cubic CuCr4SnSe8 in No. 216 / r2SCAN meta-GGA / electrons per atom (filled shells, Sn 5p): 1.9 / electrons per atom (filled shells, Se 4p): 4.6 / band centre from the Fermi level (filled shells, Se 4p): -3.79 eV
triclinic C12H10CuN6O3 in No. 2 / r2SCAN+rVV10 / electrons per atom (filled shells, Cu 3d): 9.3 / band centre from the valence band top (filled shells, Cu 3d): -2.37 eV / electrons per atom (filled shells, C 2p): 2.5 / band centre from the valence band top (filled shells, C 2p): -5.76 eV / electrons per atom (filled shells, O 2p): 4.8 / band centre from the valence band top (filled shells, O 2p): -4.28 eV
cubic Pu3Br3Cl4 in No. 220 / r2SCAN+U / states at the Fermi level per eV per atom of its element (Pu 6d): 0.038 / states at the Fermi level per eV per atom of its element (Pu 5f): 3.91 / states at the Fermi level per eV per atom of its element (Br 4p): 0.029 / states at the Fermi level per eV per atom of its element (Cl 3p): 0.029
trigonal CaIr2O6 in No. 162 / HSE06 hybrid DFT / computed band gap: 1.46 eV
rhombohedral NdFe12B6 in No. 166 / r2SCAN meta-GGA / states at the Fermi level: 0.58 per eV per atom
tetragonal CaCu2As2 in No. 139 / r2SCAN meta-GGA / energy of formation: -0.56 eV/atom
MgAu5Te in P4/mmm / r2SCAN meta-GGA / volume: 20.0 Å³/atom
Cs3FeBr5 in I4/mcm / r2SCAN+U+rVV10 / electrons per atom (filled shells, Cs 5p): 6.0 / band centre from the valence band top (filled shells, Cs 5p): -7.19 eV / electrons per atom (filled shells, Fe 3d): 6.2 / band centre from the valence band top (filled shells, Fe 3d): -3.73 eV / electrons per atom (filled shells, Br 4p): 5.7 / band centre from the valence band top (filled shells, Br 4p): -1.70 eV
ScMo2B2 in P4/mbm / r2SCAN meta-GGA / absorption of a small sphere in water (400 to 700 nm): 9.4 μm²/μm³ / absorption of a small sphere in water (700 to 1350 nm): 4.1 μm²/μm³
trigonal V3Ni4Ga2 in No. 164 / r2SCAN meta-GGA / mean Bader basin volume (V): 10.3 Å³ / mean Bader basin volume (Ni): 12.9 Å³ / mean Bader basin volume (Ga): 13.0 Å³
triclinic ZnFe(CO3)2 in No. 2 / r2SCAN+U / bulk modulus: 130 GPa
hexagonal Mg2IrGa3 in No. 194 / r2SCAN meta-GGA / elastic constant (C11): 161 GPa / elastic constant (C12): 80.5 GPa / elastic constant (C13): 69.3 GPa / elastic constant (C33): 233 GPa / elastic constant (C44): 51.1 GPa
Sr2DyCu2GaO7 in Ima2 / r2SCAN+U / mean Bader charge (Sr): 1.61 e / mean Bader charge (Dy): 2.19 e / mean Bader charge (Cu): 1.10 e / mean Bader charge (Ga): 1.84 e / mean Bader charge (O): -1.35 e
cubic HfNi4Rh in No. 216 / r2SCAN meta-GGA / field gradient Vzz (Hf): 0.00 ×10²¹ V/m² / field gradient Vzz (Ni): 1.01 ×10²¹ V/m² / field gradient's asymmetry (Ni): 0.00 / quadrupole coupling size (Ni): 3.95 MHz / highest NQR line (Ni): 1.97 MHz / field gradient Vzz (Rh): 0.00 ×10²¹ V/m²
tetragonal Ca5Mg in No. 123 / r2SCAN meta-GGA / plasma frequency: 3.95 eV / rms Fermi velocity: 4.70 ×10⁵ m/s / resistivity times mean free path: 16.7 ×10⁻¹⁶ Ω m² / lowest plasma frequency: 3.88 eV / highest plasma frequency: 3.99 eV / resistivity times mean free path along best axis: 16.6 ×10⁻¹⁶ Ω m²
rhombohedral Ca2CuSi in No. 160 / r2SCAN+rVV10 / permittivity at 633 nm (ε1): -1.6 / permittivity at 633 nm (ε2): 6.8
monoclinic Rb3VBr6 in No. 14 / HSE06 hybrid DFT / computed band gap: 2.89 eV
tetragonal YHf2Pd9 in No. 123 / r2SCAN meta-GGA / elastic constant (C11): 262 GPa / elastic constant (C12): 129 GPa / elastic constant (C13): 128 GPa / elastic constant (C33): 257 GPa / elastic constant (C44): 96.9 GPa / elastic constant (C66): 102 GPa
rhombohedral LiMoO2 in No. 166 / r2SCAN+U shifted to the HSE06 gap / refractive index at 589 nm (across c): 2.53 / refractive index at 589 nm (along c): 2.17
La5Sn3P in P63/mcm / r2SCAN meta-GGA / plasma frequency: 0.54 eV / rms Fermi velocity: 1.93 ×10⁵ m/s / resistivity times mean free path: 348 ×10⁻¹⁶ Ω m² / lowest plasma frequency: 0.50 eV / highest plasma frequency: 0.62 eV / resistivity times mean free path along best axis: 287 ×10⁻¹⁶ Ω m²
monoclinic TlCr2Se4 in No. 10 / r2SCAN+rVV10 / energy of formation: -0.69 eV/atom
Ca3Au2 in P4/mbm / r2SCAN meta-GGA / unscreened plasma energy of free electrons: 3.67 eV / least unscreened plasma energy over polarisations: 3.44 eV / lowest plasmon: 3.81 eV / width of clear window above plasmon: 0.00 eV / plasmonic quality −ε1/ε2 at 633 nm: 1.1 / sunlight absorbed by an opaque piece: 31 %
hexagonal LuCuSn in No. 186 / r2SCAN meta-GGA / resistivity times mean free path along worst axis: 112 ×10⁻¹⁶ Ω m²
tetragonal NaMg4(AsO4)3 in No. 122 / r2SCAN shifted to the HSE06 gap / onset of direct absorption at 1 per μm: 5.82 eV / computed onset above band gap: 0.21 eV / onset of direct absorption at 10 per μm: 6.49 eV / direct absorption at 589 nm: 0.00 per μm / efficiency of an ideal solar cell 0.5 μm thick by direct absorption: 0.0 %
triclinic Rb2SbBrCl6 in No. 2, recoil-free γ-ray resonance absorption by antimony-121 / r2SCAN+rVV10 / isomer shift against InSb (Sb): 3.42 mm/s / quadrupole coupling (Sb): -2.74 mm/s / field gradient Vzz (Sb): 6.25 ×10²¹ V/m² / field gradient's asymmetry (Sb): 0.14
tetragonal Co3Ni in No. 123 / r2SCAN meta-GGA / site moments (Ni): 0.77 μB
orthorhombic CdZn3O4 in No. 31 / r2SCAN meta-GGA / mean electron mass: 0.17 m_e
cubic TiCoZnAl in No. 216 / r2SCAN meta-GGA / log moment slope with log volume: 4.84 / hydrostatic bulk modulus: 139 GPa
rhombohedral CeYP2 in No. 166 / r2SCAN meta-GGA / magnetisation: 0.10 T / spin polarisation at Fermi level: 84 %
K5PaSe5 in C2/m / r2SCAN+rVV10 shifted to the HSE06 gap / refractive index at long wavelengths: 2.07 / electronic permittivity: 4.29 / refractive index at 589 nm: 2.26 / birefringence at long wavelengths: 0.031 / birefringence at 589 nm: 0.133 / onset of direct absorption at 1 per μm: 2.69 eV
monoclinic K2LaHoS4 in No. 10 / r2SCAN+rVV10 / nearest neighbours (Ho–S): 2.75 Å / nearest neighbours (La–S): 2.87 Å / nearest neighbours (K–S): 3.15 Å
V12Co3Ni in Pmmm / r2SCAN meta-GGA / unscreened plasma energy of free electrons: 2.80 eV / least unscreened plasma energy over polarisations: 2.71 eV / lowest plasmon: 11.67 eV / plasmonic quality −ε1/ε2 at 633 nm: 0.32 / sunlight absorbed by an opaque piece: 31 % / daylight through a 10 nm film: 11 %